First-principles data

- LaCu6As2 (space group P4/mmm): revTPSS density of electronic states g(E) within roughly 0.2 eV on either side of the Fermi level 0.374 states/eV per atom
- Co2Ni2Cu3 (space group Imm2), at 8 GPa: r²SCAN density of electronic states g(E) within roughly 0.2 eV on either side of the Fermi level 0.745 states/eV per atom, spin polarisation of the electronic states near the Fermi level -59.61 %, largest on-site spin moment 1.883 Bohr magnetons
- La2TiZnSb2O2 (space group P-4m2): r²SCAN density of electronic states g(E) within roughly 0.2 eV on either side of the Fermi level 0.575 states/eV per atom
- U2NiZnSn2 (space group P-6m2), +1% biaxial strain in the (0001) plane: GGA-PBEsol density of electronic states g(E) within roughly 0.2 eV on either side of the Fermi level 1.355 states/eV per atom, spin polarisation of the electronic states near the Fermi level 29.58 %, strain-induced change in total energy 1.091 meV atom⁻¹, mean biaxial stress (tension positive) 1.321 GPa